{"formula": "amorphous 3:2:1 indium-gallium-zinc oxide", "case": "O atom (bonded to 3 Ga; 3.88 Å from the defect) at an O vacancy holding two H (charge 0; as two H on metals; the missing O was bonded to 1 In, 1 Ga and 1 Zn; nearest metals Ga at 1.8 Å, Zn at 1.9 Å, In at 2.2 Å, Ga at 3.2 Å and Ga at 3.5 Å)", "xc": "DFT (r2SCAN)", "remark": "not checked against measurements; a learned potential made the glass; with the core hole its sign may differ", "initial-state oxygen 1s core-electron binding energy minus its mean value in the film without defects [eV]": 0.65, "initial-state O 1s core-level binding energy shift relative to the same atom in the defect-free structure [eV]": -0.03}
{"formula": "the reaction SiH2Cl2* → SiH2Cl* + Cl* on Si-terminated TaSi2(10-12) precovered with 6.5 I per nm²", "case": "1.53 nm² cell", "xc": "harmonic transition-state theory on r2SCAN+rVV10//rev-vdW-DF2", "remark": "the same calculation in rev-vdW-DF2 missed its lab check on clean surfaces' barriers; the layer rearranges into a higher form than its reference, and a lower one may exist; the search may have missed a lower arrangement of the layer", "decadic logarithm of the reactive sticking coefficient at 300 °C in the absence of blocking by the layer": -20.8}
{"formula": "platinum dialuminide", "sg": "Fm-3m", "case": "fluorite, sheared on the (110) plane in the [1-10] direction, all other stresses relaxed to zero", "xc": "DFT (r2SCAN)", "effective elastic constant of the slowest sound wave at shear strain γ = 10.5% [GPa]": 12.3}
{"formula": "gas-phase oxidative addition TaHCp2 + SiH4 → TaH2(SiH3)Cp2", "xc": "r2SCAN-D4//ωB97X-D3(BJ)", "remark": "the same calculation in ωB97M-V missed its lab check on activation energies; one step's saddle wasn't found in DFT; strong spin-orbit coupling is left out", "relative enthalpy of the triplet transition state for step 1 of 2 at 298 K (separated reactants = 0) [kJ mol⁻¹]": 73.4}